{"compound": "Pt3Ni2Au", "space_group": "P4/mmm, tetragonal", "system": "under 2.5 GPa pressure", "method": "DFT-HSE06", "DOS near EF (about ±0.2 eV) [states/eV per atom]": 0.358, "spin polarization near EF [%]": -27.36, "maximum atom-resolved spin moment [μ_B]": 1.315}
{"compound": "WC-type zirconium monotelluride", "system": "(10-10) in-plane biaxial strain of +2.4%, no out-of-plane cell relaxation", "method": "rSCAN", "DOS near EF (about ±0.2 eV) [states/eV per atom]": 0.151, "mean Fermi speed [10⁵ m/s]": 2.799, "ΔE vs. the undeformed cell [meV atom⁻¹]": 20.05, "mean biaxial stress (tension positive) [GPa]": 5.285}
{"compound": "fluorite-type nickel disilicide", "method": "WC", "DOS near EF (about ±0.2 eV) [states/eV per atom]": 0.294, "mean Fermi speed [10⁵ m/s]": 6.608}
{"compound": "Ag4Al3", "space_group": "Immm, orthorhombic", "system": "ε_biax = -1% in the (001) plane", "method": "DFT-HSE06", "DOS near EF (about ±0.2 eV) [states/eV per atom]": 0.223, "ΔE vs. the undeformed cell [meV atom⁻¹]": 1.287, "mean biaxial stress (tension positive) [GPa]": -1.388}